Computed values

## TlBr2Cl (Pnna)
r2SCAN+rVV10 shifted to the HSE06 gap results
theoretical absorption onset energy minus bandgap: 0.22 eV
E_onset (direct absorption, α = 10/μm): 2.88 eV
direct absorption coefficient at 589 nm: 0.00 per μm
ideal solar cell efficiency for a 0.5 μm thick absorber with direct absorption only: 13.6 %

## Rb2CuAuBr6 (I4/mmm)
r2SCAN+rVV10 shifted to the HSE06 gap results
theoretical absorption onset energy minus bandgap: 0.07 eV
E_onset (direct absorption, α = 10/μm): 0.82 eV
direct absorption coefficient at 589 nm: 31 per μm
ideal solar cell efficiency for a 0.5 μm thick absorber with direct absorption only: 21.9 %

## ordered Rb0.75Li0.25Pb (Cmcm)
r2SCAN shifted to the HSE06 gap results
theoretical absorption onset energy minus bandgap: 0.31 eV
E_onset (direct absorption, α = 10/μm): 1.27 eV
direct absorption coefficient at 589 nm: 46 per μm
ideal solar cell efficiency for a 0.5 μm thick absorber with direct absorption only: 13.4 %

## RbLiPa2S5 (I4/mcm)
r2SCAN shifted to the HSE06 gap results
theoretical absorption onset energy minus bandgap: 0.00 eV
E_onset (direct absorption, α = 10/μm): 0.87 eV
ideal solar cell efficiency for a 0.5 μm thick absorber with direct absorption only: 26.5 %